First-principles data

- Mo (Im-3m, No. 229), P randomly substituted for Mo, c = 12.0/100 per lattice site: DFT (PBEsol) closest P···P contact 2.65 Å, minimum interatomic distance r_min for P-Mo pairs 2.38 Å, closest Mo···Mo contact 2.52 Å
- Al (Fm-3m, No. 225), P randomly substituted for Al, c = 5.8/100 per lattice site: DFT (PBEsol) closest P···P contact 3.22 Å, minimum interatomic distance r_min for P-Al pairs 2.48 Å, closest Al···Al contact 2.73 Å